DFT results

Compound	Space group	Method	Bulk modulus [GPa]
nickel monoboride	Pnma	DFT-r2SCAN	275
β1-Cu₃Al	-	DFT-r2SCAN	152
erbium trialuminide	R-3m	DFT-r2SCAN	84
Y₁₃Mg₂	P-1	DFT-r2SCAN	40
Y₃CuZn₂	P4/mmm	DFT-r2SCAN	68
PbMn(SO₄)₂	P4₃2₁2	r2SCAN+U	72
Cs₂LiInCl₆	R-3m	r2SCAN+rVV10	24
La₂Rh₂In₃	C2/m	DFT-r2SCAN	82
YZn₂Ga₂	I4/mmm	DFT-r2SCAN	88
Nb₅VRu₆	Immm	DFT-r2SCAN	250
YCu₂Sb₂O₄Se₂	I4/mmm	r2SCAN+rVV10	78
C₄H₄ClCuN₂S	P-1	r2SCAN+rVV10	20
Er4Ni13C4	Cmmm	DFT-r2SCAN	177
MnNiRuZn	P4mm	DFT-r2SCAN	176
Mg3Nb6O11	P-3m1	DFT-r2SCAN	197
Cu(NH₃)Cl	I2₁3	r2SCAN+rVV10	24